HSE06 gives nickel carbodiimide (NiCN2) [#63] a largest atomic spin magnetic moment of 1.612 μB.